[HSE06+D3] monoclinic Bi₂TeSeS (space group C2/m, no. 12): energy of mixing from Bi2Te2S and Bi2Se2S in the C2/m structure = 2.432 meV/atom